Computed values

| crystal | space group | theory | remark | result |
|---|---|---|---|---|
| Sr₄Bi₆Se₁₃ | P2₁/m | HSE06 | - | calculated minimum direct band gap 0.89 eV; calculated band gap with SOC 0.47 eV; calculated smallest direct gap including spin–orbit coupling (SOC) 0.47 eV |
| FePd₆Cu₅ | Cmmm | r2SCAN | - | atomic volume 13.3 A^3/atom |
| Tl₃InNp₂Se₆ | C2/m | r2SCAN+rVV10 | - | heat of formation -1.09 eV per atom |
| Zr4PdZn | I422 | r2SCAN | - | free-carrier plasma energy without interband screening 3.13 eV; minimum principal-axis bare plasma energy ħω_p,min 2.83 eV; first (lowest) plasmon energy 15.74 eV; −ε′/ε″ (633 nm) 0.43; opaque-surface solar absorptance α_sol 35 %; luminous transmittance of a 10 nm thick film 26 % |
| ScZr₂Zn | Immm | r2SCAN | - | average net Bader charge per Sc atom 1.35 e; average net Bader charge per Zr atom 0.10 e; average net Bader charge per Zn atom -1.55 e |
| HoTiGe | P4/nmm | r2SCAN | - | free-carrier plasma energy without interband screening 2.82 eV; minimum principal-axis bare plasma energy ħω_p,min 1.67 eV; first (lowest) plasmon energy 15.82 eV; opaque-surface solar absorptance α_sol 52 %; luminous transmittance of a 10 nm thick film 25 %; spectral extent of optical hyperbolicity 0.00 eV |
| C₁₄H₁₈N₂O | P1̄ | r2SCAN+rVV10 | - | calculated minimum direct band gap 2.97 eV |
| Ti₄IrZn₃ | P4/mmm | r2SCAN | metallic, and in good metals electrons carry most of the heat | bulk/shear modulus ratio 2.76; P-wave velocity V_P 5.20 km/s; transverse elastic wave velocity v_t 2.57 km/s; Debye velocity 2.88 km/s; Debye temperature (Θ_D) 347 K; minimum lattice thermal conductivity 0.94 W m-1 K-1 |
| SrLaMg₂ | P4/mmm | r2SCAN | - | 450 nm reflectance 49 %; 550 nm reflectance 57 %; 633 nm reflectance 58 %; 650 nm reflectance 58 % |
| Rb₂Pd₃S₄ | Fmmm | r2SCAN | - | valence-band separation E_v1 − E_v2 0.02 eV |
| Mg2Rh2In | Immm | r2SCAN | - | CIE L* 79; CIELAB a* (+ red, − green) -1; CIE 1976 b* coordinate 6; colour coordinate C* (CIELAB) 6 |
| MnNpO₄(OH)₂ | P1̄ | r2SCAN+U | - | 2p-projected electron count per O site in the occupied bands 4.6; band center ε_2p − E_VBM of occupied O states -3.13 eV; 1s-projected electron count per H site in the occupied bands 0.3; band center ε_1s − E_VBM of occupied H states -6.22 eV |
| BaCu₂Al₅ | Immm | r2SCAN | - | atomic volume 18.7 A^3/atom |
| MgCr₃Pd₁₂ | P4/mmm | r2SCAN | - | calculated energy gap 0.00 eV |
| Cs₃TaTe₄ | I4̄3m | HSE06 | - | calculated energy gap 2.22 eV |
| MoNiAs₂ | P6₃/mmc | r2SCAN | - | 4p-projected electron count per As site in the occupied bands 3.5; centroid of the occupied As 4p PDOS (E_F = 0) -4.61 eV |
| PbLaO₂Cl | P2₁/m | r2SCAN | - | shortest Pb–O bond length 2.32 Å; shortest La–O bond length 2.34 Å; shortest La–Cl bond length 3.03 Å |
| Bi₂Cu₂InO₄Te₂ | I4/mmm | r2SCAN+rVV10 | - | principal EFG component V_zz at the Bi site -27.1 ×10²¹ V/m²; asymmetry parameter η of the Bi EFG tensor 0.00; magnitude of the Bi quadrupole coupling constant 276 MHz; maximum bismuth nuclear quadrupole resonance (NQR) frequency 46.1 MHz; principal EFG component V_zz at the Cu site 0.52 ×10²¹ V/m²; asymmetry parameter η of the Cu EFG tensor 0.00 |
| Np(PO₄)Cl | C2/m | HSE06 | - | calculated minimum direct band gap 3.43 eV |
| Rb₅AgP₂ | P6₃/mmc | r2SCAN+rVV10 | - | heat of formation -0.36 eV per atom |
| GdHIBr | P6₃mc | HSE06 | - | calculated minimum direct band gap 4.21 eV; calculated band gap with SOC 3.74 eV |
| Li₃Mg₂PuO₆ | C2/m | HSE06 | - | calculated minimum direct band gap 3.17 eV |
| Hf2CSe | P63/mmc | r2SCAN | - | density of states at the Fermi level with spin-orbit coupling 0.15 per eV per atom |
| C₈H₈N₈O₇ | P1̄ | r2SCAN+rVV10 | - | calculated minimum direct band gap 2.27 eV |